{"compound": "Al2 Pd1", "space_group": "Fm-3m, No. 225", "system": "In substituting for Al, site fraction 1/32", "method": "r2SCAN meta-GGA", "substitutional energy [eV]": 0.52}